DFT results

Within ωB97M-V/SMD//B3LYP-D4, the intermediate in the aqueous cleavage of the Si-N bond of Si(CH3)3-NHSiH3 (a cluster model of SiCN) by water (helped by NH3) (3 further explicit waters, etchant at 1 mol/L, associative path; at this point: adduct) is found to have a Si-N Wiberg bond order (bond to the leaving group) of 0.51, an IAO partial charge of the central Si of 1.46 e, a leaving N atom charge (IAO) of -1.15 e and a Si-O Wiberg bond order (new bond) of 0.37.
the second transition state (TS2) of neutral aqueous hydrolysis of the Si–N bond in the Si3N4 cluster model Si(OH)$_{3}$–NHSi(NH$_{2}$)$_{3}$ (3 further explicit waters, in pure water, associative path; at this point: H transfer) was studied in ωB97M-V/SMD//B3LYP-D4, where its Si-N Wiberg bond order (bond to the leaving group) equals 0.46, its IAO partial charge of the central Si equals 1.83 e and its leaving N atom charge (IAO) equals -1.06 e.
Within ωB97M-V/SMD//B3LYP-D4, the first intermediate in the aqueous cleavage of the Si-N bond of SiF3-N(SiH3)2 (a cluster model of silicon nitride) by HF2⁻ (no further explicit waters, etchant at 1 mol/L, associative path; at this point: adduct) is found to have a Si-N Wiberg bond order (bond to the leaving group) of 0.74, an IAO partial charge of the central Si of 2.00 e and a leaving N atom charge (IAO) of -1.34 e.
the fifth transition state in the aqueous cleavage of the Si-N bond of Si(NH2)2(OH)-NH2 (a cluster model of silicon nitride) by HF with H3PO4 (3 further explicit waters, etchant at 1 mol/L, its parts already together, associative path; at this point: 2 H transfers) was studied in ωB97M-V/SMD//B3LYP-D4, where its Si-N Wiberg bond order (bond to the leaving group) equals 0.47, its IAO partial charge of the central Si equals 1.82 e and its leaving N atom charge (IAO) equals -0.77 e.
the first intermediate in the aqueous cleavage of the Si-N bond of Si(OSiH3)(NH2)2-NHSiH3 (a cluster model of silicon oxynitride) by HF with HCl (3 further explicit waters, etchant at 1 mol/L, its parts already together, associative path; at this point: adduct) was studied in ωB97M-V/SMD//B3LYP-D4, where its Si-N Wiberg bond order (bond to the leaving group) equals 0.83, its IAO partial charge of the central Si equals 1.83 e, its leaving N atom charge (IAO) equals -1.17 e and its Si-F Wiberg bond order (new bond) equals 0.49.
Within ωB97M-V/SMD//B3LYP-D4, the second intermediate in the aqueous cleavage of the Si-N bond of Si(NH2)F2-NHSiH3 (a cluster model of silicon nitride) by F⁻ with NH4⁺ (3 further explicit waters, etchant at 1 mol/L, its parts already together, associative path; at this point: adduct) is found to have a Si-N Wiberg bond order (bond to the leaving group) of 0.80, an IAO partial charge of the central Si of 1.96 e and a leaving N atom charge (IAO) of -1.19 e.
the intermediate in the aqueous cleavage of the Si-N bond of Si(OSi(OH)3)(OH)2-NHSiH3 (a cluster model of nitride with silica on it) by H3PO4 with H3O⁺ (3 further explicit waters, etchant at 1 mol/L, its parts already together, associative path; at this point: adduct) was studied in ωB97M-V/SMD//B3LYP-D4, where its Si-N Wiberg bond order (bond to the leaving group) equals 0.41, its IAO partial charge of the central Si equals 1.86 e and its leaving N atom charge (IAO) equals -0.93 e.